Simulation summary

aqueous cleavage of the Si-O bond of Si((CH2)3NH2)(OH)2-OSiH3 (a cluster model of a low-k film or a silane's monolayer) by acid hydrolysis with H3O⁺, 3 further explicit waters, etchant at 1 mol/L, associative path | r2SCAN-D4/SMD//B3LYP-D4 (remark: this method missed its lab check; a structure keeps a stray imaginary mode) | Gibbs energy of the first transition state relative to the separated reactants (Si-O forms, 25 °C) 26.4 kJ/mol
aq. Br2 oxidation of Al(OH)2(H2O)-PH2 (Al-P bond, AlP cluster model), 3 further explicit waters, etchant at 1 mol/L, multistep oxidation | ωB97M-V/C-PCM//B3LYP-D4 (remark: this method missed its lab check; no saddle was found, so a constrained structure stands in for it; in ωB97M-V/SMD it lies below a neighboring minimum, so is no barrier from that side; includes the metal's uptake of water; the metal may hold too few waters) | Gibbs energy of the first transition state relative to the separated reactants (P-Br forms and Br-Br breaks, 25 °C) -5.2 kJ/mol | Gibbs energy of the second transition state relative to the separated reactants (Al-P breaks, 25 °C) -206.3 kJ/mol
aqueous-phase rupture of the Ga–O linkage in Ga(OH)2(H2O)-OGa(OH)2(H2O), a cluster mimicking Ga2O3, by HF2⁻ in the presence of NH4⁺, 3 further explicit waters, etchant at 1 mol/L, its parts already together, a path on which the metal first binds the new group | ωB97M-V/SMD//B3LYP-D4 (remark: this method missed its lab check; includes the metal's uptake of water; the metal may hold too few waters; forms with a further bridge, which can be much lower, were left out) | Gibbs energy of the first transition state relative to the separated reactants (Ga-F forms, 25 °C) -4.2 kJ/mol | Gibbs energy of the first intermediate relative to the separated reactants (with the bond whole and a new group other than water on the metal, 25 °C) -30.8 kJ/mol | Gibbs energy of the second transition state relative to the separated reactants (Ga-F forms and H transfer, 25 °C) -15.9 kJ/mol
aqueous Si-Cl bond hydrolysis in the halogen-etched Si model cluster Si(SiH3)3-Cl, 2 further explicit waters, in pure water, associative path | DLPNO-CCSD(T)/CBS//B3LYP-D4 plus ωB97M-V/SMD solvation (remark: this method missed its lab check; no saddle was found, so a constrained structure stands in for it) | Gibbs energy of the first transition state relative to the separated reactants (Si-O forms, 25 °C) 28.2 kJ/mol
reaction SiF3-H + HF2⁻ in water with NH4⁺, breaking the Si-H bond, 3 further explicit waters, etchant at 1 mol/L, its parts already together, associative path | DLPNO-CCSD(T)/CBS//B3LYP-D4 plus ωB97M-V/SMD solvation (remark: this method missed its lab check; no saddle was found, so a constrained structure stands in for it) | Gibbs energy of the first transition state relative to the separated reactants (Si-O forms and H transfer, 25 °C) 34.0 kJ/mol
the aqueous oxidation of the Si-Si bond of SiH2(NH2)-SiH3 (a cluster model of silicon-rich nitride) by H2O2, 3 further explicit waters, etchant at 1 mol/L, multistep oxidation | ωB97M-V/SMD//B3LYP-D4 (remark: this method missed its lab check; no saddle was found, so a constrained structure stands in for it) | Gibbs energy of the first transition state relative to the separated reactants (Si-O forms, 25 °C) 58.3 kJ/mol
cleavage of Si(SiH3)F2-H at the Si-H bond by HF in the presence of H3O⁺ in aqueous solution, as a model of silicon, 3 further explicit waters, etchant at 1 mol/L, its parts already together, associative path | r2SCAN-D4/SMD//B3LYP-D4 (remark: this method missed its lab check; in ωB97M-V/SMD it lies below a neighboring minimum, so is no barrier from that side) | Gibbs energy of the first transition state relative to the separated reactants (Si-F forms and H transfer, 25 °C) 32.3 kJ/mol
reaction of the F⁻ anion with Ge(SiH3)3–OH (model compound for SiGe) that cleaves the Ge–O linkage in water, 3 further explicit waters, etchant at 1 mol/L, associative path | LC-ωPBE-D3(BJ)/SMD//B3LYP-D4 (remark: this method missed its lab check; no saddle was found, so a constrained structure stands in for it) | Gibbs energy of the first transition state relative to the separated reactants (Ge-F forms, 25 °C) 67.0 kJ/mol
splitting of the Zr–N bond of Zr(OH)3-NH2 (a molecular model of the oxidised surface of zirconium nitride) on reaction with H3PO4 in water, 3 further explicit waters, etchant at 1 mol/L, a path on which the metal first binds the new group | PBE0-D3(BJ)/SMD//B3LYP-D4 (remark: this method missed its lab check; includes the metal's uptake of water; the metal may hold too few waters) | Gibbs energy of the first transition state relative to the separated reactants (Zr-O forms, 25 °C) -81.4 kJ/mol
the aqueous cleavage of the Ge-Ge bond of GeH2(GeH3)-GeH3 (a cluster model of germanium) by F⁻, 6 further explicit waters, etchant at 1 mol/L, direct path with no adduct | LC-ωPBE-D3(BJ)/SMD//B3LYP-D4 (remark: this method missed its lab check; no saddle was found, so a constrained structure stands in for it; in ωB97M-V/SMD it lies below a neighboring minimum, so is no barrier from that side) | Gibbs energy of the first transition state relative to the separated reactants (Ge-F forms and Ge-Ge breaks, 25 °C) 145.1 kJ/mol
HF + H3PO4 attack on the B-O bond of the borosilicate glass cluster BF2-OSi(OH)3, aqueous phase, 3 further explicit waters, etchant at 1 mol/L, its parts already together, associative path | LC-ωPBE-D3(BJ)/SMD//B3LYP-D4 (remark: this method missed its lab check; in ωB97M-V/SMD it lies below a neighboring minimum, so is no barrier from that side) | Gibbs energy of the first transition state relative to the separated reactants (B-F forms and 2 H transfers, 25 °C) 19.5 kJ/mol | Gibbs energy of the second transition state relative to the separated reactants (H transfer, 25 °C) -32.0 kJ/mol
Si–Ge bond oxidation in SiF3-Ge(SiH3)3 (SiGe model cluster) by aqueous HO2⁻, 3 further explicit waters, etchant at 1 mol/L, multistep oxidation | PBE0-D3(BJ)/SMD//B3LYP-D4 (remark: this method missed its lab check; no saddle was found, so a constrained structure stands in for it) | Gibbs energy of the first transition state relative to the separated reactants (Si-O forms, 25 °C) 23.7 kJ/mol
Si–Si acid hydrolysis of SiH(SiH3)F-SiH3 (silicon cluster model, aqueous, with H3O⁺), 3 further explicit waters, etchant at 1 mol/L, associative path | LC-ωPBE-D3(BJ)/SMD//B3LYP-D4 (remark: this method missed its lab check; no saddle was found, so a constrained structure stands in for it; probably too high, as the hydronium must stay beside the bond) | Gibbs energy of the first transition state relative to the separated reactants (Si-O forms, 25 °C) 74.2 kJ/mol
water-induced Si–Si bond scission in the Si(OH)3-Si(SiH3)3 cluster model of silicon in aqueous solution, 3 further explicit waters, in pure water, associative path | ωB97M-V/SMD//B3LYP-D4 (remark: this method missed its lab check; in ωB97M-V/SMD it lies below a neighboring minimum, so is no barrier from that side) | Gibbs energy of the first transition state relative to the separated reactants (Si-O forms, 25 °C) 55.0 kJ/mol
the aqueous cleavage of the Si-O bond of Si(OSiH3)F2-OSiH3 (a cluster model of SiO2) by H3PO4, 2 further explicit waters, etchant at 1 mol/L, associative path | ωB97M-V/C-PCM//B3LYP-D4 (remark: this method missed its lab check; in ωB97M-V/SMD it lies below a neighboring minimum, so is no barrier from that side) | Gibbs energy of the first transition state relative to the separated reactants (Si-O forms, 25 °C) 31.1 kJ/mol | Gibbs energy of the second transition state relative to the separated reactants (H transfer, 25 °C) 57.5 kJ/mol
the aqueous oxidation of the Si-Ge bond of Si(GeH3)2(OH)-GeH3 (a cluster model of SiGe) by H2O2 with HCl, 3 further explicit waters, etchant at 1 mol/L, its parts already together, multistep oxidation | r2SCAN-D4/SMD//B3LYP-D4 (remark: this method missed its lab check; in ωB97M-V/SMD it lies below a neighboring minimum, so is no barrier from that side) | Gibbs energy of the first transition state relative to the separated reactants (Si-O forms and H transfer, 25 °C) 53.6 kJ/mol
the aqueous cleavage of the Si-Si bond of Si(SiH3)F2-SiH3 (a cluster model of silicon) by OH⁻, 6 further explicit waters, etchant at 1 mol/L, associative path | ωB97M-V/SMD//B3LYP-D4 (remark: this method missed its lab check; in ωB97M-V/SMD it lies below a neighboring minimum, so is no barrier from that side) | Gibbs energy of the first transition state relative to the separated reactants (Si-O forms and H transfer, 25 °C) 15.6 kJ/mol